Simulation summary

Task: estimate the HSE06 + transition-state theory with r2SCAN prefactors result for hydrogen interstitial (H_i) in a-In-Ga-Zn-O with In:Ga:Zn = 5:1:6 (162-atom model no. 1) (remark: a learned potential made the glass; the activation energy is too high, to judge by measurements).
Answer: E<sub>a</sub>(D) of the defect (q = +1, 100–400 °C) 1.10 eV and log10 D<sub>0</sub> (cm²/s), q = +1, 100–400 °C -1.2

Task: estimate the r²SCAN result for an O atom (bonded to 4 In; 3.55 Å from the defect) at an O vacancy holding one H (charge +1; as H on metal; the missing O was bonded to 3 In; nearest metals In at 2.0 Å, In at 2.2 Å, In at 2.5 Å, In at 3.2 Å and In at 3.7 Å) in amorphous In2O3 (remark: not checked against measurements; a learned potential made the glass; without the cell's charged background, about 0.2 eV higher per unit of positive charge; with the core hole its sign may differ).
Answer: initial-state O 1s core-level shift (CLS) from the mean O binding energy in the defect-free film 0.04 eV and O 1s BE shift (initial state only, same atom, defective minus pristine) -0.02 eV

Q: What does r²SCAN give for the point defect Ru<sub>i</sub> in B-Ta<sub>2</sub>O<sub>5</sub> (remark: the spin is unsure; a lower state may be missing)?
A: The m<sub>loc</sub>(Ru), q = +6, PAW-sphere projection is 1.39 Bohr magnetons, the m<sub>loc</sub>(Ru), q = +5, PAW-sphere projection is 2.01 Bohr magnetons, the m<sub>loc</sub>(Ru), q = +4, PAW-sphere projection is 1.47 Bohr magnetons and the m<sub>loc</sub>(Ru), q = +3, PAW-sphere projection is 0.80 Bohr magnetons.

Task: estimate the DD-RSH-CAM result for the point defect B<sub>Al</sub> in YAG (Y<sub>3</sub>Al<sub>5</sub>O<sub>12</sub>) (substitutional on Wyckoff letter d (multiplicity 24), surrounded by 4 oxygen atoms averaging 1.77 Å away) (remark: this charge state isn't settled).
Answer: shortest B–O bond length, q = 0 1.53 angstrom, distance of the B atom from the lattice site, charge 0 0.00 angstrom, shortest B–O bond length, q = -2 1.52 angstrom and distance of the B atom from the lattice site, charge -2 1.08 angstrom

Task: estimate the CCSD(T)//ωB97X-D3(BJ) result for the gas-phase bond fission of SiHCl<sub>2</sub>I yielding SiCl<sub>2</sub>I + H (remark: not checked against measurements).
Answer: 0 K bond dissociation energy 3.79 eV

Q: What does rev-vdW-DF2 give for hydrogen transfer from SiH<sub>3</sub>* to the Sc/Si-terminated ScSi(010) surface (c < a < b axis convention) to give SiH<sub>2</sub>* and H*?
A: The transition-state Si–H bond length for the bond being broken is 1.97 angstrom, the rigid-slab imaginary frequency at the first-order saddle point, given as a positive number is 67 cm⁻¹, the net atomic Bader charges summed over the adsorbate in the transition state is -1.13 e and the ΔZPE‡ (forward) is -0.10 eV.

Q: What does r2SCAN+rVV10 give for the reaction O-H* + Hf(NEtMe)4 → O-Hf(NEtMe)3* + HNEtMe (Hf(NEtMe)4 = tetrakis(ethylmethylamido)hafnium) at a full inhibitor layer of acetylacetone (enol) (bound by Hacac + OH* → C5H7O2* + H2O; 3.3 per nm²) on amorphous HfO<sub>2</sub> with 6.7×10¹⁴ OH/cm² (supercell area of 1.19 nm²) (remark: a surface atom is drawn up, over an unknown barrier; an unconfirmed saddle; one patch of a glass that a learned potential made)?
A: The q<sub>Bader</sub> of the reacting O atom at the transition state is -1.32 e, the q<sub>Bader</sub> of the reacting H atom at the transition state is 0.54 e, the q<sub>Bader</sub> of the reacting Hf atom at the transition state is 2.50 e and the q<sub>Bader</sub> of the reacting N atom at the transition state is -1.25 e.

Q: What does DD-RSH-CAM give for the point defect As<sub>i</sub> in 2H-MoSe<sub>2</sub> (remark: a lower state may be missing; may be too deep; this method missed its lab check)?
A: The trap level E<sub>t</sub> − E<sub>v</sub> (0/−) is 0.44 eV and the trap depth E<sub>c</sub> − E<sub>t</sub> (0/−) is 0.94 eV.

Q: What does r2SCAN+rVV10 give for a full inhibitor layer of bis(dimethylamino)dimethylsilane (bound by SiMe2(NMe2)2 → SiC4H12N* + C2H6N*) on bare C54-TiSi2(001) (1.57 nm² cell, 1.3 molecules per nm²) (remark: the slab has a lower form)?
A: The electronic work function (eWF) is 2.92 eV.

Task: estimate the ωB97M-V//ωB97X-D3(BJ) result for the gas-phase dissociation FeF(CO)3⁺ → FeF(CO)2 + CO⁺ (remark: not checked against measurements; a ground state's spin is unsure).
Answer: 0 K dissociation energy 7.55 eV

Task: estimate the HSE result for V<sub>Si</sub>-Zr<sub>Si</sub> in alpha-quartz SiO<sub>2</sub> (P3<sub>2</sub>21) (charge -1, spin 1/2, about C1 symmetry, nucleus: O with 2 Si at 1.61 to 1.62 Å, 2.72 Å from the atom with the most spin).
Answer: atomic p spin population ρ<sub>p</sub> (PAW sphere) 0.007 electrons

Q: What does RPBE//rev-vdW-DF2 give for the reaction Ni(tmeda)Cl2* + SiI3* → Ni(tmeda)Cl* + SiClI3* on Ni/Si-terminated NiSi(111) (tmeda: tetramethylethylenediamine) (remark: the path may rise further; only an estimate, as no saddle converged)?
A: The energy barrier measured from the isolated adsorbed reactants is 0.77 eV.

Q: What does HSE give for the point defect Rh<sub>Mg</sub> in B1 MgO (using elemental reference phases for the atomic chemical potentials) (remark: a hybrid suits this metal reservoir poorly; not checked against measurements)?
A: The formation energy ΔE<sub>f</sub> with the Fermi level at the center of the bandgap is 4.75 eV, the stable charge state q at midgap E<sub>F</sub> is 1 e, the formation energy at the VBM for charge state +2 is 0.82 eV, the formation energy at the VBM for charge state +1 is 1.48 eV, the formation energy at the VBM for charge state 0 is 5.19 eV and the formation energy at the VBM for charge state -1 is 9.65 eV.

Task: estimate the harmonic transition-state theory on rev-vdW-DF2 result for the surface reaction CH<sub>2</sub>CHCHC_ads → CHCHCHC_ads + H_ads on single-crystal Ru(0001) (remark: this method missed its lab check on barriers).
Answer: log10 of the forward rate coefficient in s⁻¹ at 200 °C 11.1, log10 of the forward rate coefficient in s⁻¹ at 300 °C 11.3, log10 of the forward rate coefficient in s⁻¹ at 400 °C 11.5 and log10 k<sub>b</sub> (s⁻¹ per site, unit coverages) at 300 °C 6.2

Task: estimate the HSE06 on r2SCAN+rVV10 geometries result for a free-standing (112) film of 6 cation layers cut from anatase (I41/amd) TiO2 (with 1 × (O replaced by NH) on each face per 29 Å² cell) (remark: not checked against measurements; sensitive to the arrangement of H; the k-mesh can miss a band edge).
Answer: two-surface average ionization energy (IE) 7.19 eV, depth of the conduction band minimum below the vacuum level, averaged over both faces 4.08 eV and theoretical energy band gap (counting any surface states) 3.1 eV

Q: What does PBEsol (partly with r2SCAN force constants) + T-matrix and Boltzmann transport give for a vacancy on the O sublattice of ZnInGaO<sub>4</sub> (R3m) (ordered model, O site with 3 Ga and 1 Zn nearest neighbors, neutral defect density 1e20 cm⁻³, isotropic average) (remark: the same calculation in r2SCAN missed its lab check; the real, disordered material conducts heat much less well; a lower structure may have been missed; this charge state may not be the stable one)?
A: The κ<sub>ph</sub> at T = 200 K is 32.0 W/m-K, the κ<sub>ph</sub> at T = 400 K is 14.3 W/m-K and the κ<sub>ph</sub> at T = 600 K is 9.21 W/m-K.